Computed values

HSE06 predicts that ordered Zn₀.₂₅Hg₀.₇₅S₀.₂₅Se₀.₂₅Te₀.₅ (space group #42) (remark: doubtful: it includes the strain energy of another functional's geometry) has an excess enthalpy over a mechanical mixture of P-4m2 Zn₄SSeTe₂ and P-4m2 Hg₄SSeTe₂ of 4.035 meV atom⁻¹.